First-principles data

We ran RPBE on ordered Mg$_{0.25}$Zn$_{0.75}$Se (space group No. 221) and found that its calculated bandgap is 0.0 eV. We ran SevenNet-l3i5 (machine-learned potential) on SrHfI$_2$ (space group No. 164) and found that its elastic modulus C$_{44}$ is 29.12 GPa, its Poisson's ratio (Hill) is 0.267, its polycrystalline longitudinal sound velocity is 3.297 km/s, its speed of sound (shear waves, polycrystal) is 1.858 km/s and its elastic Debye temperature θ$_D$ is 199.1 K. When ZnY$_6$SiN$_8$ (space group No. 6) is calculated with MACE-MPA-0+D3(BJ) (machine-learned potential) (remark: without LO-TO splitting), the highest-frequency Γ mode without LO–TO splitting is 777 cm⁻¹. We ran vdW-DF-cx on Ge$_3$Ga$_2$Te$_6$ (space group No. 160) (biaxial ε$_∥$ = +2%, (0001) plane) and found that its electronic density of states near the Fermi level (within about 0.4 eV) is 0.342 states/eV per atom, its strain energy is 5.923 meV per atom and its mean in-plane stress (negative in compression) is 1.654 GPa.